First-principles data

Q: What does r²SCAN on HSE06 geometries give for manganese substituting for gallium neighboring a vacant gallium site (Mn_Ga–Va_Ga) in wurtzite gallium(III) nitride (P63mc) (charge -2, spin 3/2, about Cs symmetry, nucleus: Mn with 4 N at 1.72 to 1.99 Å, part of the defect and with the most spin) (remark: transition-metal guests' couplings missed their lab check; may be spin-contaminated; the orbital term is left out, and may be large)?
A: The ⁵⁵Mn isotropic hyperfine coupling constant is -72.8 MHz and the A_aniso(⁵⁵Mn) (A∥ = A_iso + 2A_aniso) is -50.9 MHz.

Task: estimate the r²SCAN+rVV10//rev-vdW-DF2 result for the reaction HCl* → Cl* + H* on Si-terminated NbSi2(10-12) precovered with 5.2 Cl per nm² (1.53 nm² cell) (remark: not checked against measurements).
Answer: ΔE_rxn (species adsorbed separately) -1.11 eV